Task: estimate the RPBE result for Ni substituting for Co at the Σ11 (113)[1-10] symmetric tilt grain boundary in fluorite CoSi2 (1.07 solute atoms per nm²) (remark: not checked against measurements; the solute's site lies off the boundary plane).
Answer: E_seg at the most stable site vs. the same site type in bulk CoSi₂ (negative if bound) 0.09 eV